First-principles data

SiH2N(CH3)2/ScSi(010) (Sc/Si-terminated, axis convention c < a < b) | rev-vdW-DF2 (remark: the program warned about an electronic state) | shortest N–Sc bond length between adsorbate and surface 2.30 Å | shortest Si–Sc bond length between adsorbate and surface 2.81 Å | internal C-N bond length of the adsorbate 1.48 Å | internal N-Si bond length of the adsorbate 1.89 Å | internal Si-H bond length of the adsorbate 1.52 Å